Calculated properties

Hf(MeCp)2Me(OMe) adsorbed on TiN(111), with a full layer of O in the places of the next N, and H on one O in three, intact molecule, surface coverage 0.62 nm^-2 | r2SCAN+rVV10 (remark: an idealized termination) | E_def(surface): 0.08 eV | adsorbate preparation energy: 0.17 eV | adsorbate-surface interaction energy relative to the deformed fragments: -1.53 eV | nonlocal dispersion contribution to the adsorption energy: -0.77 eV
the reaction Al(CH3)Cl2* → AlCl2* + CH3* on Rh(111) | r2SCAN+rVV10//rev-vdW-DF2 (remark: the same calculation in rev-vdW-DF2 missed its lab check; the slab's lower magnetic state isn't used) | energy barrier for the surface reaction from the adsorbed initial state: 0.02 eV | transition-state energy referenced to the vapour-phase reactant: -2.42 eV
amorphous In-Ga-O with In:Ga = 1:5, Ga atom (neighbours O at 1.86, 1.89 and 1.89 Å; nearest metal Ga at 2.86 Å; 1.94 Å from the defect) with the most spin in its sphere at an O vacancy holding one H (charge 0; as H on metal; the missing O was bonded to 3 Ga; nearest metals Ga at 1.9 Å, Ga at 1.9 Å, Ga at 2.0 Å, Ga at 3.1 Å and Ga at 3.6 Å) | LAK on r2SCAN geometries (remark: not checked against measurements; a learned potential made the glass; the isotropic part lacks core polarization; this form is never the stable one in HSE06) | A_iso(⁶⁹Ga): 4095 MHz | ⁶⁹Ga hyperfine tensor eigenvalue closest to zero: 4000 MHz | intermediate-magnitude principal value of the ⁶⁹Ga hyperfine tensor: 4001 MHz | ⁶⁹Ga HFC tensor principal value of greatest magnitude: 4284 MHz
zincblende Si₀.₅Ge₀.₅, C_Si–V_Si center, an ordered alloy, charge +1, spin 1/2, about Cs symmetry, nucleus: Ge with 1 C at 2.08 Å and 3 Si at 2.44 Å, 3.41 Å from the atom with the most spin | PBEsol on HSE06 geometries (remark: sensitive to the k-mesh; the isotropic part lacks core polarization) | isotropic ⁷³Ge hyperfine constant: -5.33 MHz | uniaxial part (A∥ − A_iso)/2 of the Ge-73 hyperfine tensor: -1.07 MHz
N_O defect in a-In-Ga-Zn-O with a cation ratio of In:Ga:Zn = 1:1:2, charge -1, as a nitride ion, with N bonded to Zn at 1.94 Å, Zn at 1.94 Å, In at 2.11 Å, In at 2.19 Å | r2SCAN (remark: a learned potential made the glass) | harmonic frequency of the defect's highest localized mode with the host clamped: 651 cm⁻¹ | Bader charge of that N: -1.51 e
slab model of the orthorhombic Pca21 ZrO₂ (011) surface (free-standing, 8 cation layers), polar axis along c, 4 H₂O adsorbed on each surface and 1 H⁺ transferred from the positive to the negative surface per 38 Å² cell | PBEsol on r2SCAN+rVV10 geometries (remark: not checked against measurements; rough, as the bare film leaves this phase) | total adsorption energy E_ads of H₂O per cell, referenced to the clean film (negative = exothermic): -8.095 eV
a-InGaZnO (In:Ga:Zn = 2:1:2), 13 O atoms (those within 4 Å of the defect) at interstitial H (charge -1; as H on metal; nearest metals Ga at 1.6 Å, Ga at 2.1 Å, Zn at 2.9 Å, Ga at 3.2 Å and Ga at 3.2 Å) | r2SCAN (remark: not checked against measurements; a learned potential made the glass; usually not the lowest form at this charge; without the cell's charged background, about 0.2 eV higher per unit of positive charge) | average initial-state O 1s core-level binding energy shift relative to the same atoms in the defect-free structure: -0.05 eV
gaseous GaCl(OH)2, name: chlorodihydroxogallium | ωB97X-D3(BJ) | zero-point vibrational energy (ZPVE): 0.785 eV | lowest harmonic vibrational frequency: 146 cm⁻¹ | highest harmonic vibrational frequency: 3904 cm⁻¹
gaseous GeMe3(OCH2CF3)⁺, doublet, cation of: trimethyl(2,2,2-trifluoroethoxy)germane | ωB97X-D3(BJ) | Hirshfeld charge of the germanium atom: 0.58 e | least positive methyl ligand charge (Hirshfeld): 0.07 e | highest Hirshfeld charge on any one methyl ligand: 0.28 e | Hirshfeld charge on the 2,2,2-trifluoroethoxo ligand: -0.02 e | Hirshfeld atomic spin population of germanium: 0.14 | lowest net spin Nα − Nβ on one Me ligand (Hirshfeld partitioning): 0.04
hexagonal YNiIn (#189), r2SCAN-optimized geometry | PBEsol + Boltzmann transport with a constant mean free path (remark: the same calculation in r2SCAN missed its lab check; so anisotropic that a polycrystal's value can lie far from the mean) | apparent carrier density 1/(e·abs(⟨RH⟩)) at 295 K: 2.20 ×10²² cm⁻³ | Hall mobility per nm of mean free path at 295 K: 2.02 cm²/(V s)
clean surface of InGaZnO₄ in the amorphous phase, S atom (in C2H5S; bonded to C, and to 2 Zn of the surface) of reacted EtSH (split into C2H5S (on Zn) and H (on O)), surface concentration Γ = 0.86 nm⁻² | r2SCAN ΔSCF on r2SCAN+rVV10 geometries (remark: not checked against measurements; one small patch, and a learned potential made the glass; other products may be lower) | S 2p3/2 core-electron binding energy shift (ΔCEBE) relative to S bonded to H and C in the free ethanethiol molecule: -1.02 eV | initial-state part of the S 2p3/2 shift (relative to S bonded to H and C in gaseous EtSH): 1.12 eV | final-state (screening) part of the S 2p3/2 shift (relative to S bonded to H and C in gaseous EtSH): -2.14 eV
a-InGaZnO (In:Ga:Zn = 1:3:2), In atom (bonded to 5 O; 2.76 Å from the defect) at interstitial H (charge -1; as a hydroxyl; nearest metals Ga at 2.4 Å, In at 2.7 Å, In at 2.8 Å, Ga at 3.1 Å and Zn at 3.4 Å) | LAK on r2SCAN geometries (remark: such values missed their lab check, which had only other elements; a learned potential made the glass; metals trap two of the electrons, and in HSE06 such forms are almost never as stable as charge +1; the sign means little, as η is near 1) | nuclear quadrupole interaction constant C_Q(¹¹⁵In): 136 MHz
hexagonal NbB₂ | r2SCAN (remark: not checked against measurements) | resistivity–mean free path product for transport along a, constant-λ approximation: 6.10 ×10⁻¹⁶ Ω m² | ρ₀λ product along c (constant mean free path approximation): 5.88 ×10⁻¹⁶ Ω m² | direction-averaged ρ₀λ product (constant mean free path approximation): 6.03 ×10⁻¹⁶ Ω m²
the reaction MoO2Br2* → MoOBr2* + O* on Mo(111) | r2SCAN+rVV10//rev-vdW-DF2 (remark: this method puts whole depositions too far uphill) | reaction energy E_rxn, non-interacting separate adsorbates: 0.05 eV
diffusion of the Si vacancy along the coincidence interface of C54 TiSi2(001) with Si-terminated 3C-SiC(111), matched at 3:7 surface cells, rotated by 10.7°, SiC strained by 1.6% and 1%, with a the shortest axis and c the longest | PBEsol (remark: the same calculation in r2SCAN missed its lab check; an idealized interface; may depend on the cell's width) | segregation energy referenced to the identical defect in bulk TiSi₂ (negative values favor segregation): -1.86 eV
amorphous GeO2, reaction Ge-O + H2O → Ge-OH + H-O of one molecule with one Ge-O bond, at the bond with the lowest transition state found | r2SCAN+rVV10 (remark: barely checked against measurements; a learned potential made the glass; probably about 0.2 eV too low, to judge by coupled cluster on molecules) | Ea (from the molecule's lowest state next to the bond): 0.54 eV